formula; symmetry; functional; remark; result
ZnIrLa; No. 187; PET-OMat-S (machine-learned potential); -; "elastic constant C11 125.3 GPa; elastic constant C12 136.1 GPa; elastic constant C13 57.10 GPa; elastic constant C33 101.0 GPa; elastic constant C44 22.66 GPa"
Sn3Ni2; No. 167; PBEsol; doubtful: the cell is unstable against strain in DFT; "elastic constant C11 81.62 GPa; elastic constant C12 122.2 GPa; elastic constant C13 89.97 GPa; elastic constant C33 126.4 GPa; elastic constant C44 32.79 GPa"
Sr2SnSb2; P4/mbm; PBEsol; doubtful: the cell is unstable against strain in DFT; "elastic constant C11 -1.13 GPa; elastic constant C12 97.58 GPa; elastic constant C13 24.96 GPa; elastic constant C33 77.56 GPa; elastic constant C44 22.16 GPa"
Y2GeMoO8; No. 82; MACE-MPA-0 (machine-learned potential); doubtful: the cell is unstable against strain in DFT; "elastic constant C11 241.7 GPa; elastic constant C12 137.6 GPa; elastic constant C13 91.00 GPa; elastic constant C33 214.4 GPa; elastic constant C44 37.70 GPa"
LaAg2CdIn; P4/mmm; MACE-MPA-0 (machine-learned potential); doubtful: it relaxed to a cell whose proportions differ from the given one's by over 8%; "elastic constant C11 50.49 GPa; elastic constant C12 58.16 GPa; elastic constant C13 56.60 GPa; elastic constant C33 62.73 GPa; elastic constant C44 -4.28 GPa; highest zone-centre vibration of the computed cell 157.7 cm⁻¹"
VTlK2Se4; No. 121; PBEsol; -; "elastic constant C11 37.60 GPa; elastic constant C12 7.95 GPa; elastic constant C13 7.82 GPa; elastic constant C33 59.07 GPa; elastic constant C44 0.16 GPa"
YSrO2I; No. 107; HSE06; -; "elastic constant C11 111.4 GPa; elastic constant C12 28.00 GPa; elastic constant C13 15.34 GPa; elastic constant C33 49.85 GPa; elastic constant C44 -24.23 GPa"
MgTe; P42/mnm; PBEsol; doubtful: the cell is unstable against strain in DFT; "elastic constant C11 27.25 GPa; elastic constant C12 35.26 GPa; elastic constant C13 29.64 GPa; elastic constant C33 59.01 GPa; elastic constant C44 9.33 GPa"
Zn4Pd5Sc; No. 123; PET-OMAD-S (machine-learned potential); -; "elastic constant C11 135.6 GPa; elastic constant C12 149.7 GPa; elastic constant C13 128.6 GPa; elastic constant C33 185.3 GPa; elastic constant C44 65.85 GPa"
Al3Mn; No. 69; SevenNet-0 (machine-learned potential); -; "elastic constant C11 87.79 GPa; elastic constant C12 98.34 GPa; elastic constant C13 55.44 GPa; elastic constant C33 125.4 GPa; elastic constant C44 37.15 GPa"
Au2GaSb; I-42d; PBEsol; doubtful: the cell is unstable against strain in DFT; "elastic constant C11 60.30 GPa; elastic constant C12 70.29 GPa; elastic constant C13 87.49 GPa; elastic constant C33 228.9 GPa; elastic constant C44 4.85 GPa"
NaO; No. 187; WC; -; "elastic constant C11 104.9 GPa; elastic constant C12 50.20 GPa; elastic constant C13 7.54 GPa; elastic constant C33 94.18 GPa"
Hg3SnS4; No. 121; PBEsol; doubtful: the cell is unstable against strain in DFT; "elastic constant C11 60.34 GPa; elastic constant C12 51.26 GPa; elastic constant C13 49.62 GPa; elastic constant C33 61.52 GPa; elastic constant C44 -14.66 GPa"
BiSrK; No. 129; PBEsol; -; "elastic constant C11 27.60 GPa; elastic constant C12 2.75 GPa; elastic constant C13 12.14 GPa; elastic constant C33 26.30 GPa; elastic constant C44 0.24 GPa"
VBaF6; No. 166; PBEsol; doubtful: the cell is unstable against strain in DFT; "elastic constant C11 29.75 GPa; elastic constant C12 106.2 GPa; elastic constant C13 32.32 GPa; elastic constant C33 109.8 GPa; elastic constant C44 -34.14 GPa"
SnInZn; No. 216; MACE-MPA-0 (machine-learned potential); -; "elastic constant C11 54.68 GPa; elastic constant C12 34.85 GPa; elastic constant C44 -1.10 GPa"
ZrScTe; No. 129; PET-OMat-S (machine-learned potential); -; "elastic constant C11 90.17 GPa; elastic constant C12 97.77 GPa; elastic constant C13 57.19 GPa; elastic constant C33 141.6 GPa; elastic constant C44 33.86 GPa"
ordered Mg0.5Hg0.5I; No. 166; SevenNet-l3i5 (machine-learned potential); doubtful: it relaxed to a cell whose proportions differ from the given one's by over 8%; "elastic constant C11 19.72 GPa; elastic constant C12 6.33 GPa; elastic constant C13 3.31 GPa; elastic constant C33 17.43 GPa; elastic constant C44 0.00 GPa"
VPd3; Pm-3m; HSE06; doubtful; "elastic constant C11 112.0 GPa; elastic constant C12 129.3 GPa; elastic constant C44 84.68 GPa"
B1 LaTe; -; PET-MAD-S 1.6 (machine-learned potential); -; "elastic constant C11 142.1 GPa; elastic constant C12 17.78 GPa; elastic constant C44 -0.48 GPa"
W3Fe; No. 225; PBEsol; -; "elastic constant C11 412.8 GPa; elastic constant C12 229.1 GPa; elastic constant C44 139.6 GPa; Poisson's ratio (Hill average) 0.321; longitudinal speed of sound in a polycrystal 5.089 km/s; transverse speed of sound in a polycrystal 2.613 km/s"
RhNbZr2; No. 123; PBEsol; doubtful: the cell is unstable against strain in DFT; "elastic constant C11 171.2 GPa; elastic constant C12 188.3 GPa; elastic constant C13 113.3 GPa; elastic constant C33 201.8 GPa; elastic constant C44 60.67 GPa"
CoCs3H6; No. 225; SevenNet-0+D3(BJ) (machine-learned potential); -; "elastic constant C11 19.05 GPa; elastic constant C12 11.43 GPa; elastic constant C44 -23.78 GPa"
Ag4HfSc; No. 123; PET-OMAD-S (machine-learned potential); -; "elastic constant C11 121.5 GPa; elastic constant C12 121.4 GPa; elastic constant C13 80.27 GPa; elastic constant C33 191.9 GPa; elastic constant C44 59.29 GPa"
MoAl4; I4/m; PBEsol; doubtful: the cell is unstable against strain in DFT; "elastic constant C11 124.1 GPa; elastic constant C12 169.5 GPa; elastic constant C13 92.98 GPa; elastic constant C33 202.0 GPa; elastic constant C44 50.00 GPa"
ordered Sn0.5Ge0.5S0.5Se1.5; No. 156; PET-OMat-S+D3(BJ) (machine-learned potential); -; "elastic constant C11 97.60 GPa; elastic constant C12 36.07 GPa; elastic constant C13 37.68 GPa; elastic constant C33 -11.83 GPa; elastic constant C44 6.26 GPa"
BaCrS3; P63/mmc; SevenNet-l3i5 (machine-learned potential); -; "elastic constant C11 66.67 GPa; elastic constant C12 35.58 GPa; elastic constant C13 24.59 GPa; elastic constant C33 66.57 GPa; elastic constant C44 -4.30 GPa"
ZnNa2SiSe4; No. 82; PET-MAD-S 1.6 (machine-learned potential); -; "elastic constant C11 65.24 GPa; elastic constant C12 24.66 GPa; elastic constant C13 27.96 GPa; elastic constant C33 26.82 GPa; elastic constant C44 18.77 GPa"
Al2CuAu4Mg; No. 166; EAM (force field); -; "elastic constant C11 143.2 GPa; elastic constant C12 90.27 GPa; elastic constant C13 72.20 GPa; elastic constant C33 139.3 GPa; elastic constant C44 4.98 GPa"
VAuAg2S4; No. 121; MACE-MPA-0 (machine-learned potential); -; "elastic constant C11 60.26 GPa; elastic constant C12 46.18 GPa; elastic constant C13 45.05 GPa; elastic constant C33 60.08 GPa; elastic constant C44 12.66 GPa"
Ru2BaO6; No. 162; HSE06; -; "elastic constant C11 183.4 GPa; elastic constant C12 171.0 GPa; elastic constant C13 57.12 GPa; elastic constant C33 94.43 GPa; elastic constant C44 28.98 GPa"
IrRh2NiAl4; R-3m; PBEsol; doubtful: the cell is unstable against strain in DFT; "elastic constant C11 317.7 GPa; elastic constant C12 177.6 GPa; elastic constant C13 126.8 GPa; elastic constant C33 371.7 GPa; elastic constant C44 0.21 GPa"